Calculated properties

crystal & system & functional & remark & ¹¹⁵In NMR quadrupolar coupling parameter C_Q [MHz] \\
\hline
a-InGaZnO$_4$ (cooling rate 3 K/ps) & In atom (bonded to 6 O; 3.72 Å from the defect) at interstitial H (charge -1; as H on metal; nearest metals Zn at 1.8 Å, In at 1.9 Å, Zn at 2.5 Å, In at 3.4 Å and Zn at 3.5 Å) & HSE06 on r²SCAN geometries & such values missed their lab check, which had only other elements; a learned potential made the glass; usually not the lowest form at this charge; includes a lasting rearrangement of the glass & -175 \\